DFT results

* HgPbTe2 [#123]: PET-MAD-S 1.6 (machine-learned potential) softest optical mode frequency at q = 0 (negative if unstable) 14.57 1/cm
* LuYO3 [#156]: PBEsol electron effective mass 0.80 m_e
* InScO3 [#161]: PBE bulk elastic modulus 162 GPa
* Fe2CoNi [P4mm]: MEAM (force field) bulk elastic modulus 194 GPa
* TaNbV3Mn [R3m], +2% biaxial strain in the (0001) plane: PBE electronic DOS in a window of about ±0.2 eV centered on the Fermi energy 0.534 states/eV per atom, E_strained − E_unstrained 9.662 meV per atom, mean biaxial stress (tension positive) 5.266 GPa
* Pb3ZrTi2O9 [#25], under biaxial strain of -1.5% in the (100) plane: PET-OMat-S+D3(BJ) (machine-learned potential) E_strained − E_unstrained 3.371 meV per atom, mean biaxial stress (tension positive) -2.804 GPa
* YAl3N4 [#166]: PBEsol volume 9.8 Å^3/atom
* ordered Hf0.5Ti0.5Si [#65]: PBEsol theoretical density 7.521 g cm⁻³, mean NN distance 2.630 Å, a 3.742 Å, lattice constant b 4.397 Å, unit-cell parameter c 7.582 Å, mean Si-site bond distance (CN = 12) 2.818 Å
* Ga3AsSb2 [#119]: LDA a 4.188 Å, unit-cell parameter c 17.66 Å, theoretical density 5.657 g cm⁻³, mean NN distance 2.543 Å, minimum first-shell distance around As 2.489 Å, largest As–ligand distance in the first coordination shell 2.489 Å
* Fe3Co2 [Fmmm], -2% biaxial strain in the (100) plane: PBEsol electronic DOS in a window of about ±0.2 eV centered on the Fermi energy 1.223 states/eV per atom, spin polarization near the Fermi level -35.56 %, largest atomic spin magnetic moment 2.361 Bohr magnetons, E_strained − E_unstrained 6.054 meV per atom, mean biaxial stress (tension positive) -3.849 GPa
* SnSSe [#10], +3% [001] uniaxial strain: PBEsol+D3(BJ) calculated minimum direct energy gap 0.722 eV
* Sr2CrPbO6 [Fm-3m]: LDA+U electronic DOS in a window of about ±0.2 eV centered on the Fermi energy 0.592 states/eV per atom, largest atomic spin magnetic moment 2.406 Bohr magnetons
* HfTiS2Se2, free-standing 2D crystal, uniaxial strain εxx = +0.8%, x ∥ shortest lattice vector: r2SCAN E_strained − E_unstrained 0.481 meV per atom, in-plane uniaxial stress (+ tensile, − compressive) 0.599 N/m
* PbFe2SnO6 [#146]: WC total magnetic moment per atom 0.00 μB per atom
* ordered Sb2Se0.5Te2.5, free-standing 2D crystal: PBE conduction band minimum below the vacuum level 4.43 eV
* PbSbS2Br [#12]: WC (remark: doubtful) mh* (harmonic average over directions) 0.779 m_e
* ordered InP0.5As0.5 [#156]: PET-MAD-S 1.6+D3(BJ) (machine-learned potential) volume 26.6 Å^3/atom
* Mo2CuNiAl8 [#123], under biaxial strain of -2.4% in the (100) plane: PBEsol volume 16.7 Å^3/atom
* ZrPd3Si2Ge2 [Pm]: r2SCAN formation energy -0.38 eV per atom
* BiRuO3 [#161]: LDA (remark: doubtful: it includes the strain energy of another functional's geometry) formation energy -1.29 eV per atom
* Al3PAs2 [#119], -2.25% strain along [100], no Poisson relaxation: GW (G₀W₀@PBE) calculated minimum direct energy gap 2.370 eV
* In2AlPAs2 [#8]: MS2 calculated minimum direct energy gap 0.895 eV
* PbF2, free-standing 2D crystal: PBE (remark: without LO-TO splitting) highest-frequency Γ mode without LO–TO splitting 233 1/cm
* B6N5P [#8], under biaxial strain of +0.8% in the (001) plane: rev-vdW-DF2 (remark: doubtful) electronic DOS in a window of about ±0.4 eV centered on the Fermi energy 0.101 states/eV per atom, E_strained − E_unstrained 2.191 meV per atom